Computed values

Within DFT (r2SCAN), orthorhombic U₂Si (Pnma) is found to have an atomic volume of 20.3 Å^3/atom. Within DFT (r2SCAN), orthorhombic Ti₅Sn (Cmmm) is found to have an atomic volume of 18.1 Å^3/atom. Within r2SCAN+rVV10, monoclinic Tl₂Cd₃Te₄ (C2/c) is found to have an atomic volume of 33.9 Å^3/atom. Within DFT (r2SCAN), RhIrZn2 (R-3m) is found to have an atomic volume of 13.7 Å^3/atom.